Computed values

r2SCAN+rVV10 gives scandium-doped GaN, hexagonal BN-like polymorph with planarity enforced, 16.7% cation-site doping (lattice-matched in plane to wurtzite (0001), biaxially strained by -3%, one SQS supercell (Ga40Sc8N48)) an effective coordination number of Ga of 3.2, a mean bond length of Ga of 1.847 Å, an effective coordination number of Sc of 4.0, a mean bond length of Sc of 2.056 Å, an effective coordination number of N of 3.1 and a mean bond length of N of 1.869 Å.